{"formula": "α-Al2O3", "sg": "R-3c", "case": "C on Al's site next to Ca on Al's site, charge -2, atom: Ca with 6 O at 2.07 to 2.36 Å and 1 C at 2.79 Å, part of the defect", "xc": "r2SCAN ΔSCF", "remark": "such values missed their lab check, which had only other elements", "core-level Ca 2p binding-energy shift (relative to Ca on Al's site at charge -1) [eV]": 0.23, "initial-state part of the Ca 2p shift (relative to Ca on Al's site at charge -1) [eV]": 0.29, "final-state (screening) part of the Ca 2p shift (relative to Ca on Al's site at charge -1) [eV]": -0.06}